According to HSE06 on r2SCAN geometries, AlN (P63mc) with Se on 2.78% of the N sites (1.3×10²¹ cm⁻³) (periodic array of neutral dopants, at the undoped r2SCAN lattice, site symmetry m, no spin-orbit coupling) (remark: not checked against measurements) has a Se-projected weight of the conduction-band edge of 1.0 % and an exchange splitting of the conduction band minimum (minority minus majority spin) of -0.128 eV.